Simulation summary

rutile TiO2 in P42/mnm, vanadium (V, which isn't a vacancy) on Ti's site; DD-RSH-CAM (remark: a charge may not be stable; less sure for a partly filled d or f shell; this method missed its lab check); (+/0) level relative to the valence band maximum 1.46 eV; (+/0) level's depth below the conduction band minimum 2.62 eV; (0/−) level relative to the valence band maximum 2.09 eV; (0/−) level's depth below the conduction band minimum 1.99 eV; (−/3−) level relative to the valence band maximum 3.01 eV; (−/3−) level's depth below the conduction band minimum 1.07 eV
MgO, Se-for-O substitution (Se_O); r²SCAN with HSE06 band edges (remark: a charge may not be stable; an unsure finite-size correction; the carriers may be the host's own; the host's gap may be too narrow); (4+/2+) level relative to the valence band maximum 0.28 eV; (4+/2+) level's depth below the conduction band minimum 6.25 eV